DFT results

crystal	symmetry	case	theory	remark	result
tantalum disilicide	-	(0001) slab, about 9 Å thick	revPBE	-	DOS near EF (about ±0.2 eV) 0.770 states/eV per atom
AsGaSc2Ta2	F222, orthorhombic	-	r²SCAN+D3(BJ)	doubtful	DOS near EF (about ±0.2 eV) 0.300 states/eV per atom
(001)-oriented rhodium monogermanide surface	Pnma, orthorhombic	6.5 Å film	PW91	doubtful	DOS near EF (about ±0.2 eV) 0.303 states/eV per atom
(11-20)-oriented C2SiTa surface	R3m, rhombohedral	8.0 Å film	DFT (r2SCAN)	-	DOS near EF (about ±0.2 eV) 0.208 states/eV per atom
η-AuSn4	Ccce	(110) surface, 8.5 Å film	vdW-DF	doubtful	DOS near EF (about ±0.2 eV) 0.498 states/eV per atom
elemental tin	P63/mmc, hexagonal	-	DFT (r2SCAN)	doubtful	DOS near EF (about ±0.2 eV) 0.023 states/eV per atom
NbMoAs4	C2/m	(100) surface, 4.2 Å film	DFT (PBEsol)	-	DOS near EF (about ±0.2 eV) 1.017 states/eV per atom
NiAs-type vanadium monophosphide	P63/mmc, hexagonal	-	DFT (r2SCAN)	-	DOS near EF (about ±0.2 eV) 0.625 states/eV per atom; mean carrier speed at the Fermi energy 2.397 10⁵ m/s
(010)-oriented Ni3PdSi4 surface	P21/m, monoclinic	8.5 Å film	DFT (PBE)	-	DOS near EF (about ±0.2 eV) 0.390 states/eV per atom
(100)-oriented NiPdSi2 surface	Pmn21, orthorhombic	8.5 Å film	r²SCAN+rVV10	-	DOS near EF (about ±0.2 eV) 0.376 states/eV per atom
monoclinic CuF2	P21/c	(001) surface, 9.4 Å film	DFT (r2SCAN)	-	DOS near EF (about ±0.2 eV) 0.731 states/eV per atom
AlCu	-	(100) slab, about 9 Å thick	DFT (LDA)	-	DOS near EF (about ±0.2 eV) 0.356 states/eV per atom